First-principles data

* AlBAsSb (Pmm2, No. 25): PET-MAD-S 1.6 (machine-learned potential) lowest zone-center optical phonon frequency (negative if imaginary) 113.9 cm⁻¹
* Mg2Pt3As (R-3m, No. 166), lattice parameters set to Mg2Ni3As values: r²SCAN lowest zone-center optical phonon frequency (negative if imaginary) -91.77 cm⁻¹
* WSi2C3 (Imm2, No. 44), +1.5% uniaxial deformation along [001], cell otherwise fixed: PET-OMat-S (machine-learned potential) lowest zone-center optical phonon frequency (negative if imaginary) 149.3 cm⁻¹
* BaCdSe2O6 (R-3, No. 148): HSE06 lowest zone-center optical phonon frequency (negative if imaginary) 64.58 cm⁻¹
* RbBeCl3 (Cmc21, No. 36), +0.8% axial strain in the [001] direction: r²SCAN lowest zone-center optical phonon frequency (negative if imaginary) 42.56 cm⁻¹, mean high-frequency relative permittivity 2.435, n_avg (long-wavelength limit, mean over directions) 1.560
* MgCd2Se3 (P-3m1, No. 164): r²SCAN lowest zone-center optical phonon frequency (negative if imaginary) 51.91 cm⁻¹, Tr(κL)/3 at 300 K 1.470 W/(m·K), κ_lat ⊥ c at 300 K 1.472 W/(m·K), lattice thermal conductivity parallel to c (300 K) 1.466 W/(m·K), direction-averaged lattice contribution to the thermal conductivity at 300 K with every element isotopically pure 1.476 W/(m·K)
* TiPtZn (P4mm, No. 99): PET-OMat-S (machine-learned potential) lowest zone-center optical phonon frequency (negative if imaginary) 60.66 cm⁻¹
* Y2ScCu3 (P4/mmm, No. 123): GGA-PBEsol lowest zone-center optical phonon frequency (negative if imaginary) 78.10 cm⁻¹
* Mg2AgGaTe4 (I-42m, No. 121), +1.5% axial strain in the [001] direction: PET-OMAD-S (machine-learned potential) lowest zone-center optical phonon frequency (negative if imaginary) 43.61 cm⁻¹
* W2TaAl3 (Cmmm, No. 65): HSE06 lowest zone-center optical phonon frequency (negative if imaginary) 81.55 cm⁻¹
* LiCd2GaS4 (I-42m), +3% biaxial strain in the (001) plane, other dimensions held: PET-OMat-S (machine-learned potential) lowest zone-center optical phonon frequency (negative if imaginary) 63.47 cm⁻¹
* CsRbHOBr (Cm, No. 8): SevenNet-l3i5 (machine-learned potential) lowest zone-center optical phonon frequency (negative if imaginary) 29.50 cm⁻¹